Computed values

| crystal | space group | system | functional | result | experiment |
|---|---|---|---|---|---|
| tetragonal CaCdW2O8 | I-4 | - | r²SCAN | V/N 12.7 Å³/atom | - |
| anti-Ruddlesden-Popper Sr4P2O | I4/mmm | - | the study of doping limits (r2SCAN+rVV10, against HSE06's band edges) | CBM energy minus n-type Fermi-level pinning energy -0.44 eV | - |
| monoclinic Sr8SiBi2Te3 | C2 | - | HSE | computed band-gap energy 1.49 eV | - |
| orthorhombic ScAlO3 | Pnma | (100) surface plane | HSE06, as a correction to r2SCAN | EA (HSE06) 1.69 eV; HSE06 ionization potential 8.35 eV | - |
| triclinic InAl3Te6 | P1 | - | r2SCAN+rVV10 | total magnetic moment per atom 0.00 μB per atom | - |
| Zn7Ge(SH)8Cl8 | P1 | - | r²SCAN | ρ 2.68 g cm⁻³; formation energy with respect to competing phases 25 meV atom⁻¹; crystal binding energy relative to isolated atoms 2.85 eV atom⁻¹ | - |
| tetragonal Cr4GeS8 | I-4m2 | - | r²SCAN | max. atomic moment 2.57 Bohr magnetons; saturation magnetisation μ_0M_s 0.00 T; energy gain of the FM state over the most stable alternative spin configuration -16.6 meV per magnetic atom | - |
| AlB2-type TiB2 | P6/mmm | - | revTPSS | computed band-gap energy 0.00 eV | band gap = 0 eV (a metal, no gap) |